DFT results

Q: What does AM05 give for Pt6GeSi2 (space group P31m) (+0.75% biaxial strain parallel to (0001))?
A: The calculated band gap Eg is 0.00 eV.

Task: estimate the rigid-ion Morse (force field) result for Ba2ZrSnO6 (space group Fm-3m).
Answer: volume per atom 14.4 Å3/atom

Q: What does DFT (PBEsol) give for Ti6AlSiC4 (space group P-6m2)?
A: The volume per atom is 12.1 Å3/atom.

Task: estimate the LAK result for InBP2 (space group P-4m2) (+1% biaxial strain parallel to (001)).
Answer: volume per atom 18.6 Å3/atom

Task: estimate the SevenNet-0 (machine-learned potential) result for PbSrHf2O6 (space group P4/mmm).
Answer: lowest zone-centre optic mode frequency (negative when imaginary) -96.47 cm^-1

Q: What does DFT (PBEsol) give for tantalum mononitride (TaN) (space group F-43m) (in the HfN lattice) (remark: without LO-TO splitting)?
A: The maximum zone-center phonon frequency (no LO-TO splitting) is 307 cm^-1.

Task: estimate the DFT (PBE) result for AgGaSeTe (space group P4/mmm).
Answer: E_f -0.16 eV per atom

Q: What does DFT (PBE) give for Cu2AlSb (space group Pmn21)?
A: The density of electronic states g(E) within roughly 0.2 eV on either side of the Fermi level is 0.321 states/eV per atom.

Q: What does SevenNet-l3i5 (machine-learned potential) give for PtCoNi6 (space group R-3m)?
A: The E_f is 0.05 eV per atom.

Q: What does PBE+U give for Ba2MnO3 (space group C2/c)?
A: The net magnetic moment μ is 0.00 μB/atom.

Task: estimate the RPBE result for SnWO5 (space group Pmn21).
Answer: conduction-band effective mass 0.88 m_0

Task: estimate the DFT (PBE) result for gallium(III) phosphide (GaP) (space group F-43m) (in the GaAs lattice).
Answer: ⟨dNN⟩ 2.486 Å and average nearest-neighbor distance at the 4-coordinate P site 2.486 Å